With HSE06, we obtain for Sm(NH₂SO₃)₃·H₂O [#2] (remark: 4f levels left out) a theoretical smallest valence-to-conduction band separation at the same k-point of 7.09 eV.
Calculations on intermetallic VFe₉Al₂ [#123] with r2SCAN yield a V/N of 12 Å^3/atom.
With r²SCAN+U, we obtain for ZnVSF₅ [#2] a splitting between the top valence band and the next same-spin band of 0.04 eV.
With r2SCAN, we obtain for V2CrNi [P4/mmm] an interband contribution to ε_2 at 3 eV of 28 and an interband contribution to ε_2 at 5 eV of 9.5.